PBEsol run on FeCoSb in F-43m, compare: mixture finished: V_0 (PBEsol) = 15.61 A^3/atom, energy of formation ΔE_f (GGA-PBEsol) = 0.001 eV per atom, maximum atomic moment m_max at the PBEsol level = 2.84 μ_B
PBEsol run on UNi2P2 in I4/mmm, compare: structure finished: V_0 (PBEsol) = 13.53 A^3/atom, energy of formation ΔE_f (GGA-PBEsol) = -0.824 eV per atom, maximum atomic moment m_max at the PBEsol level = 1.15 μ_B